## amorphous SiO2 surface with 4.1 OH groups per nm², band of the O-H stretch of OH bonded to Si (2 modes per cell) at the reacting site before the step O-H* + O-Ru(C5H5)* → (O)2Ru* + CpH (earlier: RuCp2 binds at O-H and loses Cp as CpH), in-plane cell area of 1.5 nm²
PBEsol results
remark: not checked against measurements; one small patch, and a learned potential made the glass; rough, from few k-points
IR intensity per cell summed over both in-plane directions: 170 km/mol